Simulation summary

Q: What does PBEsol ΔSCF on r2SCAN geometries give for Mg on Si's site next to interstitial H in 4H-SiC [P63mc] (4H polytype, charge -1, on the Si site with 4 C at 1.88 to 1.89 Å, atom: C with 1 H at 1.09 Å, 3 Si at 1.87 to 1.88 Å and 1 Mg at 2.55 Å, 1.1 Å from the defect) (remark: such values missed their lab check; it made C-H's shift too negative)?
A: The carbon 1s core-electron binding energy minus its value at the same site in the defect-free lattice is -0.01 eV and the C 1s XPS chemical shift vs. the mean of all carbon sites in the defect-free crystal is 0.02 eV.

Task: estimate the r2SCAN on r2SCAN+rVV10 geometries result for a C atom (bonded to O and 2 C; C-O 1.25 Å, C-C 1.43 to 1.53 Å) of gaseous 2,2,6,6-tetramethyl-3,5-heptanedione (enol) (Hthd) (molecule in vacuo).
Answer: net Bader charge of the carbon atom in the ground state 0.80 e and QTAIM charge of C in the presence of the core hole, including the hole's charge -0.27 e

Q: What does G₀W₀@r2SCAN + r2SCAN relaxation energies give for C on O's site in monoclinic ZrO2 [P21/c] (on the 4e site with 3 Zr + 1 O neighbours at a mean 2.21 Å) (remark: an unsure finite-size correction; the host's gap may be too narrow; not converged with the cell's size; not checked against measurements)?
A: The (4+/3+) transition level above the valence band is 2.56 eV.

Q: What does HSE06-D3(BJ)//r2SCAN+rVV10 with a CCSD(T) cluster correction give for the reaction SiH2Cl2(g) → SiHCl2* + H* (dissociative adsorption) at the two atoms of the upper terrace's last dimer (bare Si and bare Si) on otherwise H-terminated Si(001)-(2×1) with rebonded SB steps (4.73 nm² surface cell) (remark: r2SCAN+rVV10 missed its lab check on barriers)?
A: The energy barrier measured from the adsorbed state is 0.44 eV, the E_TS relative to separated reactants is 0.05 eV, the activation energy for the back reaction is 2.37 eV and the ΔE‡_overall, largest rise from any state to a subsequent one is 0.44 eV.

Q: What does B3LYP-D4/C-PCM give for the first transition state in the aqueous cleavage of the Hf-N bond of Hf(OH)3-NH2 (a cluster model of the oxidised surface of a nitride of Hf) by HCl (3 further explicit waters, etchant at 1 mol/L, its parts already together, a path on which the metal first binds the new group; at this point: Hf-Cl forms)?
A: The distance between the central Hf and the leaving N is 2.328 Å, the magnitude of the imaginary vibrational frequency is 53 1/cm, the length of the forming Hf–Cl bond is 3.405 Å and the entering group–reaction centre–leaving group angle is 67 degrees.

Q: What does LAK on r2SCAN geometries give for an O atom (bonded to 2 Ga and 1 Zn; 2.93 Å from the defect) at interstitial H (charge -1; as H on metal; nearest metals Ga at 1.6 Å, Ga at 2.5 Å, In at 2.7 Å, Ga at 2.9 Å and Ga at 3.4 Å) in amorphous In-Ga-Zn oxide (In:Ga:Zn = 1:4:1) (remark: such values missed their lab check; a learned potential made the glass; usually not the lowest form at this charge)?
A: The ¹⁷O NMR quadrupolar coupling parameter C_Q is 4.90 MHz.

Q: What does HSE06 hybrid DFT give for an interstitial Zn atom in AlN (aluminum nitride) (net charge +2 e)?
A: The on-site force constant of Zn along the softest direction is 9.9 eV/Å², the intermediate principal on-site spring constant k_mid of zinc is 9.9 eV/Å² and the on-site force constant of Zn along the stiffest direction is 23.2 eV/Å².

Q: What does harmonic transition-state theory on RPBE//rev-vdW-DF2 give for the dehydrogenation of CH₃OH* to CH₃O* by adsorbed N,N'-dimethylacetamidinate to form the adsorbed amidine on Ni(111) (HMe-amd: N,N'-dimethylacetamidine, Me-amd: N,N'-dimethylacetamidinate)?
A: The log10 of the forward reaction rate per site in s⁻¹ at unit coverages and 200 °C is 5.4, the log10 of the forward reaction rate per site in s⁻¹ at unit coverages and 300 °C is 6.3, the log10 of the forward reaction rate per site in s⁻¹ at unit coverages and 400 °C is 7.0 and the log10 of the reverse rate constant in s⁻¹ at 300 °C, per site at unit coverages is 10.2.

Q: What does r2SCAN on r2SCAN+rVV10 geometries give for a Cl atom (bonded to Hf, and to Cu of the surface; one of 3 alike) of intact adsorbed HfCl4 on clean (111) surface of copper (adsorbate coverage of 1.14 per nm²)?
A: The net Bader charge of the chlorine atom in the ground state is -0.61 e, the QTAIM charge of Cl in the presence of the core hole, including the hole's charge is -0.03 e and the increase in the adsorbate's Bader electron population with the core hole (an overestimate of the charge transfer) is 0.57.

Q: What does B2GP-PLYP-D3(BJ)//ωB97X-D3(BJ) give for the gas-phase dissociative electron attachment e⁻ + SnMe(OMe) → Sn(OMe)⁻ + CH3 (remark: not checked against measurements)?
A: The 0 K thermochemical threshold energy is 1.56 eV.

Q: What does r2SCAN-D4//ωB97X-D3(BJ) give for the gas-phase ion-pair formation e⁻ + IrBr4 → IrBr3⁺ + Br⁻ + e⁻ (remark: not checked against measurements; a ground state's spin is unsure)?
A: The 0 K thermochemical threshold energy is 7.57 eV.

Task: estimate the PBEsol on rescaled r2SCAN geometries result for a freestanding 3 nm thick membrane with (111) surface orientation, made of cubic Mo (molybdenum) [Im3̄m] (33-layer slab) (remark: not checked against measurements).
Answer: formation energy per atom relative to the parent bulk crystal at 0 K 0.215 eV/atom and effective surface energy γ_eff at 0 K (excess energy per nominal area) 3.36 J/m^2

Q: What does harmonic transition-state theory on r2SCAN+rVV10//rev-vdW-DF2 give for the surface reaction Al(CH₃CH(CH₂)CH₃)2(ads) + TaCl₅(ads) → Al(CH₃CH(CH₂)CH₃)2Cl(ads) + TaCl₄(ads) on Al-terminated Al₃Ta(110) (remark: the same calculation in rev-vdW-DF2 missed its lab check on barriers; a pose with a barely broken bond is lower; the program warned about an electronic state)?
A: The log10 of the reverse rate constant in s⁻¹ at 300 °C, per site at unit coverages is -1.7.

Q: What does LAK on r2SCAN geometries give for an In atom (bonded to 5 O; 3.20 Å from the defect) at an O vacancy holding two H (charge +2; as one H on metal and a hydroxyl; the missing O was bonded to 4 In; nearest metals In at 2.0 Å, In at 2.1 Å, In at 2.4 Å, In at 2.6 Å and In at 3.5 Å) in amorphous ternary oxide containing indium and zinc in a mole ratio of 1 to 1 (remark: such values missed their lab check, which had only other elements; a learned potential made the glass)?
A: The nuclear quadrupole interaction constant C_Q(¹¹⁵In) is 91 MHz.

Q: What does HSE06 on r2SCAN geometries give for an O atom (bonded to 1 In and 2 Zn; 3.19 Å from the defect) at an O vacancy (charge +2; the missing O was bonded to 2 In and 2 Zn; nearest metals Zn at 2.2 Å, In at 2.4 Å, In at 2.4 Å, Ga at 3.0 Å and Zn at 3.5 Å) in a-InGaZnO₄ (remark: such values missed their lab check; a learned potential made the glass; includes a lasting rearrangement of the glass)?
A: The ¹⁷O NMR quadrupolar coupling parameter C_Q is 6.16 MHz.

Q: What does dielectric-dependent range-separated hybrid r2SCAN give for a single Ge atom adsorbed on a suspended 2H-WSe₂ monolayer (remark: such values missed their lab check)?
A: The (2+/1+) double donor level above the valence band is 0.18 eV, the (2+/1+) double donor level below the conduction band is 2.40 eV, the Fermi-level position of the +2/+1 charge-state transition, with the vacuum level as zero is -5.59 eV, the (1+/0) donor level above the valence band is 0.84 eV, the (1+/0) donor level below the conduction band is 1.73 eV and the Fermi-level position of the +1/0 charge-state transition, with the vacuum level as zero is -4.92 eV.